Simulation summary

Sn-doped InAlP₂ (P-4m2, 1.4×10²¹ cm⁻³, 12.5% of Al sites substituted), periodically doped ordered alloy, neutral impurities, r2SCAN cell parameters from before doping, excluding SOC; HSE06 on r2SCAN geometries (remark: not checked against measurements; unreliable, as the coarse k-mesh may polarize the carriers falsely; its carriers are neither clearly free nor bound); VBM exchange splitting ΔE_ex (minority − majority) 0.034 eV; minority-spin CBM minus majority-spin CBM 0.042 eV